OH-terminated monoclinic HfO2(001) (7.6 bridging OH nm⁻²), band of the O-H stretch of OH bonded to two Hf (one mode per cell) at the reacting site before the step O-H* + (O)2HfCl2* → (O)3HfCl* + HCl (earlier: HfCl4 binds at O-H and loses Cl as HCl, then the grafted group loses Cl as HCl to another O-H; one surface proton had also moved), 1.1 nm² cell
functional: r2SCAN+rVV10
remark: such values missed their lab check in r2SCAN+rVV10
harmonic normal-mode frequency: 3813 cm⁻¹
anharmonic wavenumber estimated from a Morse potential: 3627 cm⁻¹
harmonic wavenumber after deuteration (H → D): 2775 cm⁻¹

six-coordinate site of α-AlF3(01-12), reaction Al* + 3 F* + Zn(C2H5)2(g) → Al vacancy + AlF2(C2H5)(g) + ZnF(C2H5)(g) at a top Al atom (originally bonded to 6 F), 1.92 nm² cell
functional: rev-vdW-DF2//r2SCAN+rVV10
remark: r2SCAN+rVV10 missed its lab check on which materials etch
overall reaction energy, normalized per atom removed: 5.30 eV

bare Ir(111) slab, Mo atom (in Cl2MoO; bonded to O and 2 Cl, and to 2 Ir of the surface) of the adsorbed product of the step MoO2Cl2 → MoOCl2* + O*, coverage 0.98 per nm²
functional: RPBE ΔSCF on r2SCAN+rVV10 geometries
remark: not checked against measurements; the product may have lower forms; less sure for a transition metal in a compound
EB(Mo 3d5/2) + Φ(adsorbate-free surface) − EB(Mo 3d5/2, Mo bonded to 2 O and 2 Cl in MoO2Cl2 gas): -4.60 eV

nitrided SiO2/Si(001) system, Si dangling bond (backed by three Si, a centre of the Pb family) near the interface, 1.0 Å into the Si from interface 1, total charge 0, reaction: Si• + H2 → Si-H + H
functional: HISS
remark: one path at one site in one model; the same calculation in HSE06 missed its lab check
reaction energy for infinitely separated reactants and products: 1.25 eV

dissociation of adsorbed MoOF4 into adsorbed MoOF3 and F on B-precovered Mo(110) (23.2 B atoms per nm²), 1.12 nm² cell
functional: harmonic transition-state theory on RPBE//rev-vdW-DF2
remark: DFT didn't follow the whole path; may be too fast, as any rise to the separated fragments isn't counted
decadic logarithm of the forward rate coefficient in s⁻¹ at 200 °C: 9.9
decadic logarithm of the forward rate coefficient in s⁻¹ at 300 °C: 10.3
decadic logarithm of the forward rate coefficient in s⁻¹ at 400 °C: 10.6
reactive sticking coefficient at 300 °C (log10): -6.8

gaseous In(allyl)2, name: bis(allyl)indium
functional: binary-encounter-Bethe (BEB) theory on Hartree-Fock orbitals with an ωB97M-V threshold
remark: this method missed its lab check
peak value of the total electron ionisation cross-section Q_ion: 19.6 Å²

amorphous ternary oxide containing indium and gallium in a mole ratio of 1 to 5, O atom (bonded to 1 In and 2 Ga; 2.98 Å from the defect) at interstitial H (charge +1; as a hydroxyl; nearest metals Ga at 2.4 Å, Ga at 2.5 Å, Ga at 2.9 Å, In at 3.0 Å and Ga at 3.1 Å)
functional: LAK on r2SCAN geometries
remark: such values missed their lab check; a learned potential made the glass; includes a lasting rearrangement of the glass
electric quadrupole coupling constant C_Q of the O-17 nucleus: 4.36 MHz

fluorinated monoclinic HfO2(-111), with 18.3 F per nm², reaction Hf(CH3COO)* + 3 F* → Hf vacancy + HfF3(CH3COO)(g) at a top Hf atom (originally bonded to 6 F; already out on the surface, 6.3 Å from its lattice site), in a rebuilt form of the surface, 1.31 nm² cell
functional: ωB97M-V//r2SCAN+rVV10
remark: not checked against measurements; the surface has many rebuilt forms, and lower ones may exist; the surface is metastable, as it has a lower form
desorption energy of the volatile etch product: 3.30 eV

adsorbed SiH2I on NiSi(111) (mixed Ni/Si termination, Ni precoverage 7.8 nm⁻²), 1.16 nm² cell
functional: RPBE//rev-vdW-DF2
remark: the same calculation in rev-vdW-DF2 missed its lab check on clean surfaces; a bond is so stretched that an adsorbate may be little more than its pieces
formation energy relative to SiH4(g), HI(g) and H2(g): -2.33 eV
E_ads − E_ads(clean surface), positive if weaker: -1.17 eV

Si(111)-(2×2) with adatoms and rest atoms, originally bare, with an adsorbed HF density of 7.8 nm⁻², removal of one surface atom as SiF4(g), 1.53 nm² cell
functional: r2SCAN+rVV10
remark: not checked against measurements; a rebuilt layer, which a real surface needn't reach; an upper bound
lowest removal energy found among the sites, with any ligands supplied by the surface: 1.12 eV

glassy GeSe, reaction Ge-Se + HCl → Ge-Cl + H-Se of one molecule with one Ge-Se bond, at one 2.43 Å bond picked as typical, with the attacked Ge bonded to 2 Se and 1 Ge, and the leaving Se to 2 Ge at an angle of 104° to the bond
functional: r2SCAN+rVV10
remark: this method missed its lab check on reaction energies; a learned potential made the glass; the attacked bond doesn't fully break
Gibbs free energy of reaction at 25 °C with each gas at 1 bar: 1.05 eV
Gibbs free energy of reaction at 400 °C with each gas at 1 bar: 1.59 eV
Gibbs free energy of reaction at 900 °C with each gas at 1 bar: 2.27 eV

beta-Ga2O3, nickel dopant on a gallium site, charge +1, on the Ga site with 6 O at 1.94 to 2.07 Å, atom: Ga with 6 O at 1.92 to 2.11 Å, 3.1 Å from the defect
functional: HSE06 ΔSCF on r2SCAN geometries
remark: such values missed their lab check, which had only other elements
Ga 2p core-level shift relative to the same site in the perfect crystal: 0.42 eV
Ga 2p core-level binding energy shift relative to the average over Ga sites in the perfect crystal: 0.37 eV